Computed values

Crystal & Space group & Case & Method & WF [eV] \\
\hline
Np & P4/nmm & (100) surface, 11.4 Å film & LDA+SOC & 3.95 \\